Compound & Symmetry & Functional & Computed bandgap [eV] \\
\hline
Y$_{12}$FeCo$_4$Pb & Immm, no. 71 & DFT (r2SCAN) & 0.00 \\
Li$_2$Si$_2$O$_5$·10H$_2$O & Aea2, no. 41 & hybrid DFT (HSE06) & 7.07 \\
BaGeO$_2$ & P-1, no. 2 & DFT (r2SCAN) & 0.07 \\
Ag$_2$InI$_5$ & C2, no. 5 & hybrid DFT (HSE06) & 2.33 \\